When the gas-phase reaction Ge2H6 → GeH2(GeH3) + H is calculated with PBE0-D3(BJ), the Ge-H bond length to the leaving ligand in the reactant is 1.528 Å, the total Wiberg-Mayer bond index to the leaving ligand is 0.97, the relaxed force constant of the breaking bond is 267 N/m, the net Bader charge on the leaving group in the reactant is -0.34 e and the electronic dissociation energy to unrelaxed fragments is 350 kJ mol⁻¹.